| formula | space group | theory | remark | mixing enthalpy with respect to Cm Cd4ZnTe5 and Cm Hg4ZnTe5 [meV per atom] |
|---|---|---|---|---|
| cadmium mercury zinc telluride Cd3Hg5Zn2Te10 | P1 | DFT (LDA) | doubtful: it includes the strain energy of another functional's geometry | 2.849 |
| cadmium mercury zinc telluride Cd3HgZnTe5 | P1 | B3LYP | doubtful: it includes the strain energy of another functional's geometry | 0.836 |
| cadmium mercury zinc telluride CdHg7Zn2Te10 | P1 | optB88-vdW | doubtful: it includes the strain energy of another functional's geometry | 1.283 |